At the r2SCAN+D3(BJ) level, trigonal Ga$_7$AlTe$_2$Se$_6$ (space group P3m1) (-1% strain applied along the [1$\bar{1}$00] axis) shows a mean transverse strain of 0.247 %. At the r2SCAN level, monoclinic ZrTa$_3$Pt$_2$Ge$_4$ (space group Cm) (+0.5% strain applied along the [001] axis) shows a volume of 17 Å³ per atom. According to PBEsol, tetragonal PbCoS$_2$ (space group P4/nmm) (FM spin arrangement) has a lattice constant a of 4.125 Å, a lattice constant c of 8.690 Å, a density of 7.418 g/cm³ and a mean distance to the nearest neighbour of 2.399 Å. At the r2SCAN level, monoclinic Ag$_2$CdSnSTe$_3$ (space group Cm) (Cm configuration, 50% heteroatomic pairs) shows a theoretical band gap of 0.3 eV. According to MS-PBEl, alpha-tungsten carbide ((11$\bar{2}$0) in-plane biaxial strain of +0.75%) has a density of states within about 0.2 eV of the Fermi level of 0.138 states/eV per atom, an energy relative to the unstrained cell of 3.164 meV/atom and a mean in-plane stress, positive in tension of 6.663 GPa. According to HLE17, TiRuPt2Si5 (space group P3m1) (+1.5% uniaxial strain along [0001]) has a density of states within about 0.2 eV of the Fermi level of 0.396 states/eV per atom. According to r2SCAN+D3(BJ), monoclinic Ti$_2$PtSe$_6$ (space group C2/m) (at 1.5 GPa) has a longest distance from Se to its first shell of neighbours of 2.550 Å and a change in volume of -3.987 %. At the AM05 level, tetragonal La$_2$GaTe (space group P4/mmm) shows a volume of 32 Å³ per atom. According to HSE06+D3, C8H9NTe (space group P-1) has a theoretical band gap of 2.5 eV. At the PBEsol level, AuZn5 (space group F-43m) shows a formation energy of 0.0 eV per atom. According to LDA, monoclinic Ag$_2$In$_2$STe$_3$ (space group C2) (at 6 GPa) has a theoretical band gap of 0.4 eV. At the r2SCAN level, rhombohedral Mn$_3$Sn$_2$Se$_2$ (space group R$\bar{3}$m) (ferromagnetic (0001) planes stacked antiferromagnetically) shows a largest spin moment on one atom of 2.815 μB.